Computed values

SiF3N(CH3)2 adsorbed on Si-terminated NbSi2(10-12) was studied in optB88-vdW//rev-vdW-DF2 (remark: the same calculation in rev-vdW-DF2 missed its lab check), where its adsorption energy (negative if bound) equals -0.66 eV and its formation energy (against CH4(g), NH3(g), SiH4(g), HF(g) and H2(g)) equals -3.44 eV.
Within harmonic transition-state theory on optB88-vdW//rev-vdW-DF2, Al(C2H5)Br(ads) → Al(C2H5)(ads) + Br(ads) on Al-terminated γ-TiAl(110) (remark: the same calculation in rev-vdW-DF2 missed its lab check on barriers) is found to have a log10 of the forward rate constant in s⁻¹ (200 °C) of 11.2, a log10 of the forward rate constant in s⁻¹ (300 °C) of 11.4, a log10 of the forward rate constant in s⁻¹ (400 °C) of 11.6 and a log10 of the backward rate constant in s⁻¹ (300 °C, per site at unit coverages) of 12.1.
Within transition-state theory on ωB97M-V//r2SCAN+rVV10, the reaction [C7H17NO2Si]H* + Ru(EtCp)2 → [C7H17NO2Si]Ru(EtCp)* + EtCpH (Ru(EtCp)2 = bis(ethylcyclopentadienyl)ruthenium) at a full inhibitor layer of (3-aminopropyl)triethoxysilane (bound by APTES + H* → SiC7H18NO2* + C2H6O; 1.4 per nm²) on amorphous SiO2 with 4.1×10¹⁴ OH/cm² (surface cell area 1.45 nm², p = 10 Pa) (remark: not checked against measurements; an unconfirmed saddle; one patch of a glass that a learned potential made; the separated products may be too high; the slab has a lower form; with estimated vibrations) is found to have a log10 of the net rate per site in s⁻¹, ignoring competing reactions (150 °C) of -30.4, a log10 of the net rate per site in s⁻¹, ignoring competing reactions (250 °C) of -24.9 and a log10 of the net rate per site in s⁻¹, ignoring competing reactions (350 °C) of -21.4.
Within ωB97X-D3(BJ), gaseous SbMe (name: methylantimony) is found to have a zero-point energy of 0.965 eV, a lowest harmonic wavenumber of 539 cm-1 and a highest harmonic wavenumber of 3161 cm-1.
Within RPBE, adsorbed atomic Ca on the Al-terminated surface of (101)-oriented I4/mmm Al4Ca (without reconstruction, thermodynamically most stable termination) (remark: the same calculation in r2SCAN missed its lab check on pure metals' adatoms; a lower path may exist; this ideal face wouldn't be stable in equilibrium) is found to have a migration barrier (along [010]) of 1.31 eV.
the gas-phase dissociation IrO2H⁺ → IrO2 + H⁺ was studied in ωB97M-V//ωB97X-D3(BJ) (remark: not checked against measurements), where its dissociation energy at 0 K equals 5.91 eV.
Within ωB97M-V//ωB97X-D3(BJ), gaseous ScCl2I (name: dichloroiodoscandium) is found to have a I 5p share of the orbital emptied by vertical ionization of 90 %, a Cl 3p share of the orbital emptied by vertical ionization of 5 %, a Sc 3d share of the orbital emptied by vertical ionization of 4 % and a root-mean-square radius of the orbital emptied by vertical ionization of 1.7 Å.
interstitial O in amorphous In-Zn oxide (In:Zn = 5:1) (mean over sites) was studied in HSE06 (relaxed in HSE06) (remark: a learned potential made the glass; not checked against measurements, and a related check on crystals missed), where its effective correlation energy U equals -0.84 eV.
the gas-phase formation of MoH(O)F3 and Al(CH3)2F from MoOF4 and AlH(CH3)2 via ligand exchange was studied in transition-state theory with Eckart tunneling on ωB97M-V//ωB97X-D3(BJ) (ωB97X-V for some structures) (remark: not checked against measurements; in ωB97M-V at 300 °C it's limited by collisions, so only an upper bound; overstated, as the saddle lies below the reactants), where its log10 of the reaction probability per collision (100 °C, high-pressure limit) equals 0.0, its log10 of the reaction probability per collision (200 °C, high-pressure limit) equals 0.0, its log10 of the reaction probability per collision (300 °C, high-pressure limit) equals 0.0 and its log10 of the reaction probability per collision (400 °C, high-pressure limit) equals 0.0.
Within PBEsol on rescaled r2SCAN geometries, the Cu-O pair (Cu on Al's site and interstitial O) in Al (aluminum) in Fm-3m (periodic simulation cell of 108 sites) (remark: not checked against measurements; takes r2SCAN's k-mesh correction, which is too large for this functional; may not be converged with the k-mesh) is found to have a binding energy (of the most stable configuration found, positive if they attract) of 0.039 eV.
the SiFCl⁺ + Cl + 2e⁻ channel in electron ionization of gaseous SiFCl2 was studied in B2GP-PLYP-D3(BJ)//ωB97X-D3(BJ) (remark: not checked against measurements), where its thermochemical threshold energy at 0 K equals 12.74 eV.
gaseous Rh(allyl)(CO)2 (name: (allyl)dicarbonylrhodium) was studied in ωB97M-V//ωB97X-D3(BJ), where its Rh 4d share of the orbital emptied by vertical ionization equals 83 %, its Rh 5s share of the orbital emptied by vertical ionization equals 10 %, its C 2p share of the orbital emptied by vertical ionization equals 5 % and its root-mean-square radius of the orbital emptied by vertical ionization equals 1.2 Å.
the gas-phase reaction Zn(C2H5)(hfac) → Zn(C2H5) + hfac (hfac: hexafluoroacetylacetonate) was studied in r2SCAN-D4//PBE0-D3(BJ) (remark: not checked against measurements), where its reaction enthalpy at 298 K equals 421.8 kJ/mol.
Within optB88-vdW//r2SCAN+rVV10, the reaction [C2F3O2]* + Mo(CO)6 → [C2F3O2]Mo(CO)5* + CO at a full inhibitor layer of CF3COOH (bound by CF3COOH + OH* → C2O2F3* + H2O; 3.6 per nm²) on amorphous Al2O3 with 7.2×10¹⁴ OH/cm² (surface cell area 1.11 nm²) (remark: not checked against measurements; one patch of a glass that a learned potential made; the separated products may be too high; the slab has a lower form) is found to have a reaction energy (from the separated reactants to the separated products) of 0.51 eV.
the reaction Al(N(CH3)2)* → Al* + N(CH3)2* on Mo(110) was studied in harmonic transition-state theory on r2SCAN+rVV10//rev-vdW-DF2 (remark: the same calculation in rev-vdW-DF2 missed its lab check on barriers), where its log10 of the forward rate constant in s⁻¹ (200 °C) equals 6.3, its log10 of the forward rate constant in s⁻¹ (300 °C) equals 7.5, its log10 of the forward rate constant in s⁻¹ (400 °C) equals 8.3 and its log10 of the backward rate constant in s⁻¹ (300 °C, per site at unit coverages) equals 6.2.
The reaction O-H* + MoF6 → O-MoF5* + HF (with that O pulled off the surface) on amorphous HfO2 with 6.7 OH per nm² (1.19 nm² cell, gas at 10 Pa) was studied in transition-state theory on rev-vdW-DF2//r2SCAN+rVV10 (remark: this method missed its lab check on sticking probabilities; a higher saddle may lie on the way; a lower path may exist; one patch of a glass that a learned potential made; other bonds change too; with estimated vibrations), where its log10 of the reverse rate constant in s⁻¹ (250 °C) equals 7.2 and its log10 of the reaction probability per collision (250 °C) equals 0.0.
Within RPBE ΔSCF on r2SCAN+rVV10 geometries, a Cl atom (in Cl2Si; bonded to Si, and to Ru of the surface) of reacted SiHCl3 (split into Cl2Si (on Ru), H (on Ru) and Cl (on Ru)) on clean Ru(0001) surface (adsorbed at a surface density of 0.99 × 10¹⁴ per cm²) (remark: not checked against measurements; other products may be lower) is found to have a core-level Cl 2p3/2 binding-energy shift (relative to Cl bonded to Si in gaseous SiHCl3, after adding the adsorbate-free surface's work function) of -2.84 eV.
Within r2SCAN, SnCu3 in P63/mmc (remark: not checked against measurements) is found to have a share of the Fermi surface area (open sheets) of 95 % and a share of the Fermi surface area (closed hole pockets) of 5 %.
B trapped at a vacancy of Ru in RuSi (ruthenium monosilicide) in Pm-3m (B next to 2 Si and 4 Ru, host Si displaced off the lattice sites, including the vacancy's formation, B taken from B2H6 with release of H2, removed Ru referred to the pure element) was studied in PBEsol on rescaled r2SCAN geometries (remark: not checked against measurements), where its solution energy (without zero-point energy) equals 4.07 eV and its solution energy (with zero-point energy from r2SCAN) equals 3.76 eV.
Within r2SCAN+rVV10, the band of the bend of SiH bonded to three Si (2 modes per cell) at the reacting site after the step SiH4(g) → SiH3* + H* (at two bonded surface atoms (bare Si and bare Si)) on otherwise H-covered Si(110) (1.3 nm² cell) (remark: the product may have lower forms) is found to have a harmonic wavenumber (intensity-weighted mean) of 631 cm-1 and a harmonic wavenumber with D in place of H of 484 cm-1.
Within HSE06 on r2SCAN geometries, an O atom (neighbours Zn at 1.96 Å (which has 4 O), Zn at 2.02 Å (4 O), In at 2.12 Å (3 O), Zn at 2.13 Å (4 O); 3.42 Å from the defect) at an O vacancy (charge +1; the missing O was bonded to 1 In, 1 Ga and 1 Zn; nearest metals In at 1.8 Å, Zn at 2.0 Å, Ga at 2.8 Å, In at 3.6 Å and Zn at 4.0 Å) in a-InGaZnO4 (low density, 4.75 g/cc) (remark: not checked against measurements; a learned potential made the glass; this form is never the stable one in HSE06) is found to have an isotropic ¹⁷O hyperfine coupling of -55.7 MHz, a principal ¹⁷O hyperfine value (smallest in size) of -36.4 MHz, a principal ¹⁷O hyperfine value (middle in size) of -36.8 MHz and a principal ¹⁷O hyperfine value (largest in size) of -93.8 MHz.
Si3N4 (silicon nitride) in P63/m (β-Si3N4 type, [10-10] tension, other stress components relaxed) was studied in r2SCAN, where its transverse strain (perpendicular to the load and to [0001], at 1% tensile strain) equals -0.4 %, its transverse strain (perpendicular to the load and to [0001], at 2.5% tensile strain) equals -1.0 %, its transverse strain (perpendicular to the load and to [0001], at 5% tensile strain) equals -2.0 %, its transverse strain (perpendicular to the load and to [0001], at 7.5% tensile strain) equals -3.0 %, its transverse strain (perpendicular to the load and to [0001], at 10% tensile strain) equals -3.9 % and its transverse strain (perpendicular to the load and to [0001], at 12.5% tensile strain) equals -4.7 %.
Within transition-state theory on r2SCAN+rVV10, the reaction [C5H7O2]* + Ru(tmm)(CO)3 → [C5H7O2]Ru(tmm)(CO)2* + CO (Ru(tmm)(CO)3 = tricarbonyl(trimethylenemethane)ruthenium) at a full inhibitor layer of acetylacetone (enol) (bound by Hacac → C5H7O2* + ½ H2; 2.7 per nm²) on clean Cu(111) surface (surface cell area 1.48 nm², p = 10 Pa) (remark: not checked against measurements; from a constrained structure, not a true saddle; the final products' energy is unknown; with estimated vibrations) is found to have a log10 of the net rate per site in s⁻¹, ignoring competing reactions (150 °C) of -21.5, a log10 of the net rate per site in s⁻¹, ignoring competing reactions (250 °C) of -17.5 and a log10 of the net rate per site in s⁻¹, ignoring competing reactions (350 °C) of -14.6.
Within optB88-vdW//r2SCAN+rVV10, MoCl5 adsorbed on a full inhibitor layer of bis(dimethylamino)dimethylsilane (bound by SiMe2(NMe2)2 + H* → SiC4H12N* + C2H7N; 1.4 per nm²) on Cu2O(100) slab with 5.6 bridge-bonded OH per nm² (native Cu oxide model) (surface cell area 1.43 nm²) (remark: not checked against measurements) is found to have a molecular adsorption energy (negative if bound) of -1.80 eV.